DFT results

DFT (r2SCAN) predicts that orthorhombic IrAlO4(100) surface (Cmmm, orthorhombic) (12.4 Å film) has an average nearest-neighbor distance ⟨dNN⟩ of 1.862 angstrom, a vertical distance between the film's topmost and bottommost nuclei of 11.86 angstrom and a shortest interatomic contact of 1.749 angstrom. DFT (r2SCAN) predicts that cubic ScNbRuRh (F-43m, cubic) has a D(E) averaged from about 0.2 eV below to about 0.2 eV above EF of 0.794 states/eV per atom and an average electron speed at the Fermi level of 3.298 10⁵ m/s. DFT (r2SCAN) gives Ir at the Nb position (Ir_Nb) (5-fold site) in γ-Nb4N3 (I4/mmm, tetragonal) (1 in 20) a D(E) averaged from about 0.4 eV below to about 0.4 eV above EF of 0.415 states/eV per atom. DFT (PBEsol) gives triclinic MgZn2CoF8 (P-1, triclinic) a highest spin magnetic moment among all atomic sites of 2.555 μB and an E_mix (ref. Mg3CoF8 and Zn3CoF8, both C2/m) of 1.375 meV/atom. evGW0@r²SCAN gives a neutral vacant Mn site (Va_Mn) in trigonal Mn2RuC6N6 (P-31m, trigonal) (30-atom cell) (remark: doubtful) a computed max. energy gap near EF of 3.025 eV. hybrid DFT (HSE06) gives Sn at the Mg position (Sn_Mg) in tetragonal Ba2MgGa7 (P-4m2, tetragonal) (1 in 4) a substitution energy of -0.11 eV. SOGGA predicts that Ge substituting for Cu in CuAu-ordered CuInS2 (P-4m2) (1 in 8) (remark: doubtful: it includes the strain energy of another functional's geometry) has a substitution energy of 2.20 eV. rVV10 predicts that monoclinic Ti2Pt6Cu3Ag (Cm, monoclinic) has a D(E) averaged from about 0.4 eV below to about 0.4 eV above EF of 0.431 states/eV per atom. hybrid DFT (HSE06) predicts that B substituting for O in YCu6O8 (Fm-3m) (1 in 32) has a D(E) averaged from about 0.4 eV below to about 0.4 eV above EF of 0.294 states/eV per atom. MACE-MPA-0 (machine-learned potential) gives monoclinic Pd3Au7 (C2/m, monoclinic) a bulk elastic modulus of 142 GPa. DFT (PBEsol) predicts that a neutral Zn vacancy in chalcopyrite ZnGeSb2 (I-42d) (32-atom cell, from the pure elements) has a defect formation enthalpy ΔHf of 1.05 eV. DFT (r2SCAN) gives monoclinic ordered Ge0.75Si0.25(010) surface (P2_1/m, monoclinic) (11.8 Å film, hydrogen-capped) an electron affinity (EA) of 3.33 eV. DFT (PBEsol) gives a neutral As vacancy (site 6 of 8) in In3AlAs4 (R3m) (48-atom cell) (remark: doubtful: it relaxed to a cell whose proportions differ from the given one's by over 8%) a total magnetic moment per cell of 0.333 μB and a highest spin magnetic moment among all atomic sites of 0.036 μB. BEEF-vdW predicts that Li at the Sn position (Li_Sn) in 2H-SnS2 (1 in 9) (remark: doubtful: it includes the strain energy of another functional's geometry) has a substitution energy of 2.36 eV. DFT (r2SCAN) predicts that Cr substituting for Co in Co3NiAs3S5 (R3) (1 in 6) has a lattice parameter a of 7.836 angstrom, a unit cell dimension c of 9.756 angstrom, an average of the 6 shortest interatomic distances from the doping site of 2.306 angstrom and a volume change per atom of 0.276 %. DFT (PBEsol) predicts that monoclinic ordered In0.8Ga0.2P0.4As0.6(100) surface (C2, monoclinic) (9.3 Å film) has a surface energy per unit area of 0.82 J/m^2. r²SCAN+rVV10 predicts that monoclinic Co3In2O8(110) surface (C2/m, monoclinic) (14.8 Å film) has a magnetic moment per atom of 0.18 μ_B/atom. DD-RSH-CAM+SOC predicts that a neutral Ga-on-Al antisite (next to 4 P) in Ga3Al3P5As (P2) (24-atom cell) has a computed max. energy gap near EF of 2.177 eV and a computed gap between the highest occupied and lowest unoccupied levels of 2.177 eV. SevenNet-0 (machine-learned potential) predicts that In substituting for Ge (site 3 of 3) in K2Cu3Ge5O14 (P-1) (1 in 5) has a substitution energy of 1.68 eV. DFT (PBEsol) predicts that the (100) surface of MoSi2-type Au2Al (I4/mmm) (8.3 Å film) has a surface energy per unit area of 1.40 J/m^2. r²SCAN+SOC predicts that orthorhombic Y2Ge3(001) surface (Immm, orthorhombic) (12.5 Å film) has a D(E) averaged from about 0.2 eV below to about 0.2 eV above EF of 0.594 states/eV per atom. DFT (PBEsol) predicts that CsCl-type RhIn (Pm-3m, cubic) has a D(E) averaged from about 0.4 eV below to about 0.4 eV above EF of 0.505 states/eV per atom. DFT (PBEsol) predicts that orthorhombic W4Mo4Cr(010) surface (Fmmm, orthorhombic) (18.7 Å film) has a surface energy per unit area of 3.57 J/m^2. GFN1-xTB (tight binding) predicts that Ga at the Si position (Ga_Si) (site 4 of 4) in trigonal ordered Sn0.125Ge0.625Si0.25 (P3m1, trigonal) (1 in 12) has a computed gap between the highest occupied and lowest unoccupied levels of 0.000 eV.